Calculated properties

triclinic H₂AlBr₅ (#1) / rVV10 (remark: doubtful) / harmonic average of the effective mass of holes over crystal directions: 1.472 m_0
orthorhombic RbSc₂F₇ (#65) / PBEsol / frequency of the lowest Γ-point optical mode (negative values denote imaginary frequencies): 67.76 cm-1 / average ε∞: 2.489 / static refractive index n(0) averaged over directions: 1.578
hexagonal LiPtGa (#194) / r2SCAN (remark: without LO-TO splitting) / top zone-centre optical mode: 451 cm-1
AlS (Pnnm) / LAK / calculated minimum vertical band gap: 2.475 eV